First-principles data

According to DFT (PBE), a (0001) thin film of iron (Fe) (approximately 10 Å thick, with Co on the outermost Fe sites) (remark: doubtful) has an average DOS within approximately ±0.2 eV of the Fermi level of 1.052 states/eV per atom, a degree of spin polarisation around EF of -0.51 % and a highest spin magnetic moment among all atomic sites of 1.535 μ_B.
At the DFT (PBE) level, the (001) surface of CoCu [P2/m] (12.1 Å film) shows an average DOS within approximately ±0.2 eV of the Fermi level of 0.891 states/eV per atom, a degree of spin polarisation around EF of -63.89 % and a highest spin magnetic moment among all atomic sites of 1.662 μ_B.
According to DFT (PBEsol), a (010)-oriented surface of HfZr2N3 [C2/m] (slab thickness = 9.6 Å) has an average DOS within approximately ±0.2 eV of the Fermi level of 0.338 states/eV per atom.
At the DFT (PBE) level, a (010)-oriented surface of Co4HfZrSi4 [C2/m] (slab thickness = 3.7 Å) shows an average DOS within approximately ±0.2 eV of the Fermi level of 0.899 states/eV per atom.
At the DFT (PBEsol) level, a (100)-oriented surface of Ag2NiSn [P4/nmm] (slab thickness = 6.3 Å) shows an average DOS within approximately ±0.2 eV of the Fermi level of 0.612 states/eV per atom.
According to r2SCAN meta-GGA, a (11-20) thin film of Si3C (approximately 8 Å thick, with Ge on the outermost Si sites) has an average DOS within approximately ±0.2 eV of the Fermi level of 0.246 states/eV per atom.
According to revPBE, a (010)-oriented surface of Pd2Zn [Pnma] (slab thickness = 4.2 Å) has an average DOS within approximately ±0.2 eV of the Fermi level of 0.475 states/eV per atom.
According to DFT (PBE), a (100)-oriented surface of MoIrCuAl6 [I4mm] (slab thickness = 6.0 Å) has an average DOS within approximately ±0.2 eV of the Fermi level of 0.552 states/eV per atom.
At the DFT (PBEsol) level, a (010)-oriented surface of LiAg3Pd2H4 [Amm2] (slab thickness = 4.6 Å) shows an average DOS within approximately ±0.2 eV of the Fermi level of 0.131 states/eV per atom.
At the PW91 level, Te [Pm-3m] shows an average DOS within approximately ±0.2 eV of the Fermi level of 0.577 states/eV per atom and a mean Fermi velocity ⟨vF⟩ of 15.53 10⁵ m/s.
According to DFT (PBE), a (010)-oriented surface of CrTiZrN3 [Imm2] (slab thickness = 8.8 Å) has an average DOS within approximately ±0.2 eV of the Fermi level of 0.330 states/eV per atom, a degree of spin polarisation around EF of -48.26 % and a highest spin magnetic moment among all atomic sites of 2.498 μ_B.
According to DFT (PBEsol), a (11-20) thin film of Ta2CS (about 8 Å thick, orientation given in the ordered crystal's axes, with silicon in place of the outermost carbon) has an average DOS within approximately ±0.2 eV of the Fermi level of 0.523 states/eV per atom.